An O atom (of a hydroxyl; neighbours Zn at 2.13 Å (which has 5 O), In at 2.21 Å (5 O), In at 2.49 Å (6 O); H at 0.970 Å; 0.97 Å from the defect) at interstitial H (charge +1; as a hydroxyl; nearest metals Zn at 2.4 Å, Zn at 2.5 Å, In at 2.6 Å, In at 2.8 Å and Ga at 3.3 Å) in melt-quenched amorphous InGaZnO<sub>4</sub> (quench rate 3 K/ps) was studied in LAK on r2SCAN geometries (remark: such values missed their lab check; a learned potential made the glass), where its NQCC C_Q for ¹⁷O equals -6.12 MHz and its asymmetry parameter η of the electric field gradient tensor equals 0.17.